Computed values

otherwise H-covered Si(110), reaction AsH2C(CH3)3(g) → AsHC(CH3)3* + H* (dissociative adsorption) at two top atoms that surface each other across a trough (bare Si and bare Si), 1.25 nm² cell | r2SCAN+rVV10 | length of the new As-Si bond in the product 2.40 Å | length of the new H-Si bond in the product 1.49 Å